Calculated properties

When a Ge self-interstitial in Ag₂GeS₃ (#36) is calculated with r²SCAN with HSE06 band edges (remark: further charges may be stable), the transition level ε(2+/0) measured from the VBM is 0.97 eV and the transition level ε(2+/0) measured down from the CBM is 0.66 eV.
When O-site C in silver orthosilicate (#86) is calculated with HSE, the transition level ε(2+/+) measured from the VBM is 0.26 eV, the transition level ε(2+/+) measured down from the CBM is 1.59 eV, the transition level ε(+/0) measured from the VBM is 0.54 eV, the transition level ε(+/0) measured down from the CBM is 1.31 eV, the transition level ε(0/-) measured from the VBM is 1.31 eV and the transition level ε(0/-) measured down from the CBM is 0.54 eV.